- pristine molybdenum (110) substrate, Mo atom (bonded to 6 F) of intact adsorbed MoF6, coverage 0.89 per nm²: r2SCAN on r2SCAN+rVV10 geometries (remark: at best metastable, as a reacted form is lower) Bader charge of Mo (ground state) 2.47 e, Bader charge of Mo (with the core hole, counting its charge) 2.20 e, local spin moment of Mo (ground state) 1.57 μB, local spin moment of Mo (with the core hole) 2.40 μB, adsorbate's gain of Bader electrons with the core hole (which overstates the charge transfer) 1.12